Calculated properties

1. ordered Ba2SnSe0.5S3.5 [P1, #1]: PET-OMat-S (machine-learned potential) energy of formation -1.42 eV per atom